Simulation summary

| compound | method | remark | dTS(ad–Mo), shortest, lowest-barrier hop [Å] | height above the topmost atom of the clean surface at the saddle point of the lowest-barrier hop [Å] | net atomic charge from Bader analysis at the saddle of the easiest hop [e] | adatom spin moment magnitude (Hirshfeld) at the lowest-barrier hopping saddle point [μ_B] |
|---|---|---|---|---|---|---|
| Cr monomer on Mo(110) | r²SCAN+rVV10 | functionals disagree on its spin | 2.61 | 2.15 | 0.30 | 4.28 |